First-principles data

r2SCAN+SOC gives Vac_Hf^× in HfZr5N6 [P-6m2, no. 187] (48-atom cell) a density of states within about 0.4 eV of the Fermi level of 0.255 states/eV per atom.

rev-vdW-DF2 gives In6Ga2Te5SeS2 [Cm, no. 8] a formation energy of -0.36 eV/atom.

OFR2 predicts that Al_Ga (14-fold site) in Rh2NiGa3 [P4/mmm, no. 123] (1 in 12) (remark: doubtful: it includes the strain energy of another functional's geometry) has a substitution energy of -0.71 eV.

PBEsol predicts that KMgSbBr2Cl4 [C2, no. 5] has a formation energy of -1.45 eV/atom.

PBEsol predicts that a V3PtN(110) slab [C2/m, no. 12] (10.6 Å film) has a work function of 3.88 eV.

PBEsol gives a MgNbRuAl(110) slab [F-43m, no. 216] (4.4 Å film) a work function of 4.16 eV.

M06-HF predicts that Ba4ZnCdAs2Sb2 [Cm, no. 8] has a calculated band gap of 4.68 eV.

r2SCAN gives Fe9AlGa2 [P-3m1, no. 164] a Poisson's ratio (Hill average) of 0.361, a longitudinal speed of sound in a polycrystal of 5.588 km/s, a transverse speed of sound in a polycrystal of 2.605 km/s and an elastic Debye temperature of 380.6 K.